Simulation summary

## Tl2MnF4 (space group No. 139), with the lattice vectors of Cs2MnF4
LDA+U results
net moment: 0.71 μB per atom

## HP-clinoenstatite MgSiO3
r²SCAN results
shortest distance from Mg to its first shell of neighbours: 1.998 Å
longest distance from Mg to its first shell of neighbours: 2.310 Å

## Fe5Co3PtNi (space group No. 99), -1.5% [110] uniaxial strain
GGA-PBEsol results
lattice constant a: 2.667 Å
lattice constant c: 16.03 Å
density: 10.34 g/cm³
mean distance to the nearest neighbour: 2.431 Å
shortest distance from Pt to its first shell of neighbours: 2.650 Å
longest distance from Pt to its first shell of neighbours: 2.670 Å

## C7H5NS5 (space group P-1)
M06-SX results
remark: doubtful: the cells may differ in a second way, such as a distortion that only some of them made, so their differences needn't come from the stated change
calculated band gap: 2.03 eV

## IrCuO4 (space group Cmmm)
GGA-PBEsol results
remark: doubtful; without LO-TO splitting
top optical phonon: 695 cm⁻¹

## Zr2Co2Au (space group No. 71)
PET-OMat-S (machine-learned potential) results
volume: 16.5 Å³ per atom

## MnFeRhGe (space group No. 216), (111) plane strained biaxially by -1.6%
GGA-PBEsol results
density of states within about 0.2 eV of the Fermi level: 0.622 states/eV per atom
mean Fermi velocity: 1.801 10⁵ m/s
spin polarisation near the Fermi level: 90.05 %
largest spin moment on one atom: 2.951 μB
magnetocrystalline anisotropy (positive for an easy axis): -0.020 meV/atom
magnetocrystalline anisotropy per volume (positive for an easy axis): -0.262 MJ/m³

## RuCo2NiRhAl5 (space group No. 38)
SOGGA results
net moment: 0.02 μB per atom

## MgIrLi2 (space group No. 123)
r²SCAN results
remark: without LO-TO splitting
top optical phonon: 454 cm⁻¹

## PtPd3P (space group C2/m), -1% biaxial strain in the (001) plane
r²SCAN results
lattice constant a: 7.728 Å
lattice constant b: 7.790 Å
lattice constant c: 5.339 Å
density: 12.09 g/cm³
mean distance to the nearest neighbour: 2.380 Å
shortest distance from Pt to its first shell of neighbours: 2.381 Å

## COSe (space group No. 160), with the lattice vectors of COS
r2SCAN+D3(BJ) results
bulk modulus: 13 GPa

## CeSF (space group No. 129), (001) plane strained biaxially by -0.75%
HSE results
largest spin moment on one atom: 0.971 μB

## Ga4NP2As (space group No. 6)
GGA-PBEsol results
bulk modulus: 92 GPa

## Be8CoIrAl2 (space group No. 115), +1% [100] uniaxial strain
DFT-LDA results
calculated band gap: 0.39 eV

## Mn5Fe2Pd7 (space group No. 123), with the lattice vectors of Mn5Fe2Ni7
GGA-PBEsol results
net moment: 1.89 μB per atom

## O (space group No. 67)
rVV10 results
bulk modulus: 16 GPa
expt.: O2 (γ, Pm-3n): bulk modulus = 2.24 GPa (54 K, calculated from measured elastic constants)